[HSE03] Hf3SnO8 in Pmm2: calculated band gap = 4.16 eV
[optB88-vdW] GeBiSbTe4 in I-4m2: calculated band gap = 0.00 eV; vs lab value: GeBiSbTe4 (trigonal, R-3m): band gap = 0.2 eV
[DFT-LDA] GeSi2N4 in P21/m, biaxially strained by -1% in the (001) plane: calculated band gap = 3.89 eV
[DFT (PBEsol)] paraelectric LiNbO3 in R-3c: formation energy = -2.65 eV per atom; vs lab value: LiNbO3 (R3c): formation enthalpy = -1338 kJ/mol
[HSE06@PBE] kalsilite (KAlSiO4) in P63: calculated smallest direct gap = 6.413 eV
[rev-vdW-DF2] PbSnS3 in R3m: density of states within about 0.2 eV of the Fermi level = 0.155 states/eV per atom
[PET-OMAD-S (machine-learned potential)] MoS2, sheet, -1.5% uniaxial strain along a shortest lattice vector (remark: without LO-TO splitting): highest zone-center phonon = 464 cm⁻¹
[SevenNet-l3i5 (machine-learned potential)] ordered Cd0.5Zn0.5MnTe2 in R3m: shear modulus (Hill average) = 12.31 GPa, Young's modulus (Hill average) = 33.31 GPa, elastic constant C11 = 53.45 GPa, elastic constant C12 = 27.91 GPa, elastic constant C13 = 27.84 GPa, elastic constant C33 = 68.67 GPa
[DFT (PBE)] Pb3ZrTi2O9 in Pmm2, +0.8% biaxial strain in the (001) plane (remark: doubtful): lattice constant c = 4.553 Å
[rSCAN] HfZrTiSe6 in P3m1 (remark: doubtful: it includes the strain energy of another functional's geometry): formation energy = -1.45 eV per atom
[r2SCAN meta-GGA] Ga3Al3As5Sb in P3m1, +2% equibiaxial strain in (0001), other strain components zero: calculated band gap = 0.17 eV
[DFT (PBEsol)] Ba2EuSi6 in P-3m1: volume = 23.0 Å³ per atom
[MACE-MPA-0 (machine-learned potential)] ScZrGa2 in Pmmm, biaxially strained by +1% in the (001) plane: volume = 19.0 Å³ per atom
[r2SCAN meta-GGA] Mg5ZnO6 in Cmmm: hole mass (harmonic mean over directions) = 0.837 m_e
[DFT-LDA] ordered AlAs0.5Sb0.5 in P4/mmm, under an applied pressure of 2 GPa: lowest optical phonon at the zone centre (negative if imaginary) = -46.91 cm⁻¹
[GW (G₀W₀@PBE)] YAH (YAlO3): calculated band gap = 5.56 eV
[optB88-vdW] Ge2Si5C5 in P3m1, under an applied pressure of 1 GPa: volume = 12.8 Å³ per atom
[TPSS] hexagonal La2O3 in P-3m1, +1.6% equibiaxial strain in (0001), other strain components zero: hole mass (harmonic mean over directions) = 1.914 m_e
[DFT (PBE)] monoclinic BaBiO3 in C2/m, +3% biaxial strain in the (100) plane: lattice constant a = 10.75 Å, lattice constant b = 6.400 Å, lattice constant c = 6.451 Å, density = 7.365 g/cm³, mean distance to the nearest neighbour = 2.308 Å, shortest distance from O to its first shell of neighbours = 2.142 Å; vs lab value: BaBiO3 (perovskite, C2/m): a = 4.354 Å (pseudo-cubic cell parameter of monoclinic crystal, powder x-ray diffraction, on the paper's own axes); unstrained BaBiO3 (orthorhombic): density = 7.88 g/cm³
[MACE-MPA-0 (machine-learned potential)] NaCrSe2 in R-3m, +0.75% axial strain in the [1-100] direction: energy relative to the unstrained cell = 0.303 meV/atom, uniaxial stress, positive in tension = 0.609 GPa
[DFT (PBE)] IrNiCu in Fmm2 (remark: doubtful): magnetic moment = 0.26 μB per atom
[PET-OMAD-S+D3(BJ) (machine-learned potential)] ordered HfSn0.5Ge0.5O4 in Immm, biaxially strained by -0.5% in the (100) plane: energy relative to the unstrained cell = 0.676 meV/atom, mean in-plane stress, positive in tension = -1.877 GPa
[AM05] LiBiH6 in R-3: lowest optical phonon at the zone centre (negative if imaginary) = 210.6 cm⁻¹
[PET-MAD-S 1.6 (machine-learned potential)] InY3Al2N6 in Cm: bulk modulus = 121 GPa